Q: What does DFT (PBEsol) give for Ga6P2As3Sb (Cm, #8)?
A: The energy of formation is -0.28 eV per atom.

Task: estimate the DFT-LDA result for WSeTe (R3m).
Answer: energy of formation -0.31 eV per atom